Simulation summary

GeO2 (I41/amd), temperature: 300, bands: hse06, carriers: electrons, doping: 19
functional: phonons at Γ and the response to a field (r2SCAN)
static dielectric constant used in AMSET: 10.8
effective polar phonon frequency in energy units: 86 meV

Cs$_{3}$In$_{13}$As$_{10}$ (#160), temperature: 600, bands: hse06, carriers: holes, doping: 19
functional: phonons at Γ and the response to a field (r2SCAN+rVV10)
static dielectric constant used in AMSET: 17.1
effective polar phonon frequency in energy units: 17 meV

silver indium ditelluride (#33), temperature: 900, bands: hse06, carriers: holes, doping: 19
functional: phonons at Γ and the response to a field (r2SCAN+rVV10)
static dielectric constant used in AMSET: 11.3
effective polar phonon frequency in energy units: 19 meV

CuGaSi2As4 (I-42m), temperature: 600, bands: hse06, carriers: holes, doping: 19
functional: phonons at Γ and the response to a field (r2SCAN)
static dielectric constant used in AMSET: 15.9
effective polar phonon frequency in energy units: 37 meV

GaAlTe2 (R3m), temperature: 600, bands: hse06, carriers: holes, doping: 19
functional: phonons at Γ and the response to a field (r2SCAN+rVV10)
static dielectric constant used in AMSET: 9.3
effective polar phonon frequency in energy units: 30 meV

YInS2 (R-3m), temperature: 600, bands: hse06, carriers: holes, doping: 19
functional: phonons at Γ and the response to a field (r2SCAN+rVV10)
static dielectric constant used in AMSET: 36.8
effective polar phonon frequency in energy units: 24 meV

Ru2HfSi (Fm-3m), temperature: 600, bands: hse06, carriers: holes, doping: 19
functional: phonons at Γ and the response to a field (r2SCAN)
static dielectric constant used in AMSET: 53.6
effective polar phonon frequency in energy units: 37 meV

2H-tungsten(IV) telluride, temperature: 900, carriers: electrons, doping: 19
functional: phonons at Γ and the response to a field (r2SCAN+rVV10)
static dielectric constant used in AMSET: 15.1
effective polar phonon frequency in energy units: 27 meV

MoPo$_{2}$ (#194), temperature: 600, bands: hse06, carriers: electrons, doping: 19
functional: phonons at Γ and the response to a field (r2SCAN+D4)
static dielectric constant used in AMSET: 19.0
effective polar phonon frequency in energy units: 28 meV

In$_{2}$SeS$_{2}$ (#109)
functional: phonons at Γ and the response to a field (r2SCAN+rVV10)
static dielectric constant used in AMSET: 7.7
effective polar phonon frequency in energy units: 24 meV

BiScGe$_{2}$Te$_{6}$ (#146), temperature: 600, bands: hse06, carriers: electrons, doping: 19
functional: phonons at Γ and the response to a field (r2SCAN+rVV10)
static dielectric constant used in AMSET: 18.3
effective polar phonon frequency in energy units: 16 meV

Ba$_{2}$SiSb$_{4}$ (#122), temperature: 300, bands: hse06, carriers: holes, doping: 19
functional: phonons at Γ and the response to a field (r2SCAN)
static dielectric constant used in AMSET: 22.2
effective polar phonon frequency in energy units: 11 meV

Zn$_{4}$BiSb$_{7}$ (#4), temperature: 600, bands: hse06, carriers: electrons, doping: 19
functional: phonons at Γ and the response to a field (r2SCAN+rVV10)
static dielectric constant used in AMSET: 14.3
effective polar phonon frequency in energy units: 18 meV

Ba3LaBi3 (R3c), temperature: 900, bands: hse06, carriers: holes, doping: 19
functional: phonons at Γ and the response to a field (r2SCAN)
static dielectric constant used in AMSET: 25.5
effective polar phonon frequency in energy units: 13 meV

AuAsTe (#15), temperature: 600, bands: hse06, carriers: holes, doping: 19
functional: phonons at Γ and the response to a field (r2SCAN+rVV10)
static dielectric constant used in AMSET: 32.5
effective polar phonon frequency in energy units: 15 meV

sulvanite-type copper vanadium telluride, temperature: 300, carriers: electrons, doping: 19
functional: phonons at Γ and the response to a field (r2SCAN+rVV10)
static dielectric constant used in AMSET: 11.4
effective polar phonon frequency in energy units: 13 meV

Cu$_{3}$Hg$_{2}$Ga$_{3}$Ge$_{4}$Te$_{16}$ (#81)
functional: phonons at Γ and the response to a field (r2SCAN)
static dielectric constant used in AMSET: 15.1
effective polar phonon frequency in energy units: 12 meV

MgCdZn$_{2}$Sb$_{4}$ (#4), temperature: 900, bands: hse06, carriers: holes, doping: 19
functional: phonons at Γ and the response to a field (r2SCAN)
static dielectric constant used in AMSET: 25.1
effective polar phonon frequency in energy units: 15 meV

ZnInON (#29)
functional: phonons at Γ and the response to a field (r2SCAN)
static dielectric constant used in AMSET: 12.3
effective polar phonon frequency in energy units: 66 meV

Bi$_{2}$SnTe$_{4}$ (#166), temperature: 600, bands: hse06, carriers: holes, doping: 19
functional: phonons at Γ and the response to a field (r2SCAN+rVV10)
static dielectric constant used in AMSET: 96.4
effective polar phonon frequency in energy units: 16 meV

Co$_{3}$Sn$_{3}$Ge$_{3}$IrTe$_{6}$ (#148), temperature: 300, bands: hse06, carriers: electrons, doping: 19
functional: phonons at Γ and the response to a field (r2SCAN)
static dielectric constant used in AMSET: 29.1
effective polar phonon frequency in energy units: 24 meV

cubic barium metastannate
functional: phonons at Γ and the response to a field (r2SCAN)
static dielectric constant used in AMSET: 18.3
effective polar phonon frequency in energy units: 54 meV

Li2HfTiRhIrGeSi (#160), temperature: 900, bands: hse06, carriers: holes, doping: 19
functional: phonons at Γ and the response to a field (r2SCAN)
static dielectric constant used in AMSET: 28.3
effective polar phonon frequency in energy units: 31 meV

Ra$_{2}$HgSn (#225), temperature: 600, bands: hse06, carriers: holes, doping: 19
functional: phonons at Γ and the response to a field (r2SCAN)
static dielectric constant used in AMSET: 49.8
effective polar phonon frequency in energy units: 9 meV